gadolinium yttrium ruthenium iodide (GdY3RuI5) in #1; r2SCAN meta-GGA; highest magnetic moment on any atom: 7.04 μB; Js: 0.00 T; FM stabilisation energy against the most favourable competing order: -9 meV per magnetic atom
chalcopyrite AuInTe2; r2SCAN+rVV10; bulk modulus B0: 52 GPa
BeTe in F-43m; diffusion Monte Carlo on cohesion (with LDA's fixed nodes, against r2SCAN); DMC correction to E_coh: -0.10 eV/atom
calcium magnesium oxide (Ca2MgO3) in #194; r2SCAN meta-GGA; mean atomic volume: 12 Å³/atom
monoclinic CoSb2 in P21/c, no spin; r2SCAN+rVV10; crystallographic density Dx: 8.44 g/cm3; E_coh per atom: 3.64 eV/atom; density of states at the Fermi energy: 0.104 per eV per atom [measured: CoSb2 (arsenopyrite, P21/c): density 8.37 g/cm³ (298 K)]
Cd2AsI in #122; r2SCAN+rVV10; mean atomic volume: 33 Å³/atom
magnesium vanadium oxide (MgV2O3) in #12; HSE06 hybrid DFT; mean atomic volume: 10 Å³/atom
MgF2 in Pbcn; r2SCAN meta-GGA; net spin moment: 0.0 μB per atom
α-B2O3; r2SCAN+rVV10 (remark: without LO-TO splitting); maximum zone-center phonon frequency (no LO-TO splitting): 1472 cm^-1
Ti-Mn compound TiMn in #221; r2SCAN meta-GGA; bulk modulus B0: 93 GPa
NiSi2O5 in #2; r2SCAN+U; highest magnetic moment on any atom: 1.70 μB; Js: 0.00 T; FM stabilisation energy against the most favourable competing order: -1 meV per magnetic atom
YTaF8 in P21/c; r2SCAN+rVV10; crystallographic density Dx: 5.69 g/cm3; decomposition energy (negative if stable): -25 meV/atom; E_coh per atom: 5.91 eV/atom